NbSe2IBr (P-1), 2D form, number of layers: 1 / r2SCAN+rVV10 / electron affinity 4.1 eV
TiNiGe, (110) film, about 8 Å thick (on the ordered crystal's own axes), with Si for the outermost Ge / optB86b-vdW / electron affinity 4.2 eV
K2CuNbSe4 (Fddd), (010) surface, 10.0 Å film / hybrid DFT (HSE06) / electron affinity 3.4 eV
Cs2SrSn2S4 (C2/m), (100) surface, 7.9 Å film / HLE16 / electron affinity 3.2 eV
(010) Li2TlCl3 surface (Immm), 7.7-Å-thick slab / hybrid DFT (HSE06) / electron affinity 2.7 eV
BeZn4S3Te2 (R3m), (11-20) surface, 5.9 Å film / HSE12s / electron affinity 3.5 eV
(100) PbSnS2 surface (Pmmn), 8.2-Å-thick slab / vdW-DF-cx / electron affinity 3.6 eV
(001) SrHN surface (Cmcm), 16.3-Å-thick slab / hybrid DFT (HSE06) / electron affinity 1.1 eV